Simulation summary

Q: What does r2SCAN meta-GGA give for V on Zr's site in amorphous Ru50Zr50 (mean over sites) (remark: a learned potential made the glass)?
A: The V Bader charge is 0.90 e, the Bader volume of V is 12.1 Å3, the local moment on the V atom is 0.2 μB and the distance between V and the closest atom is 2.26 angstrom.

Task: estimate the r²SCAN on r²SCAN+rVV10 geometries result for a V atom (in ClHO2V; bonded to 2 O and Cl, and to O of the surface) of the adsorbed product of the step O-VOCl2* + H2O → O-VOCl(OH)* + HCl (earlier: VOCl3 binds at O-H and loses Cl as HCl) on hydroxylated α-cristobalite SiO2(101) (single silanols, 4.9 OH/nm²) (adsorption density 0.61 nm⁻²) (remark: the product may have lower forms; less sure, as electrons probably drifted into a level that the hole pulls down).
Answer: final-state partial charge on V from Bader analysis, including the charge of the core hole 1.85 e and Bader electron gain ΔN of the adsorbate in response to core ionization (overestimates the transferred charge) 0.42

Q: What does r2SCAN meta-GGA give for an added V atom in a-Ni60Nb40 (relaxed from the largest voids, site-averaged) (remark: a learned potential made the glass)?
A: The atoms-in-molecules (AIM) charge on V at the saddle of the easiest diffusion jump is 0.66 e, the atomic volume of V from Bader analysis, saddle point of the easiest hop is 11.3 Å3, the V magnetic moment at the saddle point of the easiest hop is 0.6 μB and the V nearest-neighbor distance in the transition state of the easiest hop is 2.25 angstrom.

Task: estimate the r2SCAN meta-GGA result for V on Ta's site in amorphous Ni50Ta50 (mean over sites) (remark: a learned potential made the glass).
Answer: V Bader charge 0.68 e, Bader volume of V 11.4 Å3, local moment on the V atom 1.10 μB and distance between V and the closest atom 2.43 angstrom